| Compound | Space group | Theory | Theoretical bandgap [eV] |
|---|---|---|---|
| Sr4CaS5 | I4/mmm | HSE | 3.44 |